Calculated properties

2H-SnS2 (P-3m1), As substituting for Sn, 1 in 9 by HSE (remark: doubtful: it includes the strain energy of another functional's geometry) => substitutional energy 2.10 eV